[B3LYP-D4/C-PCM with 12 explicit outer waters] [ZnCl3(OH)]2- in aqueous media, singlet, tetrahedral structure: Zn–Cl bond length (avg.) = 2.339 Å, average Zn–OH bond length = 1.947 Å, H-bond count with outer waters (solute as donor) = 1, number of H-bonds accepted by the solute from the outer waters = 8